DFT results

With r²SCAN+D3(BJ), we obtain for SnHfS2Se2 (No. 12) a mean distance from the Hf site to its 6 nearest neighbours of 2.602 Å.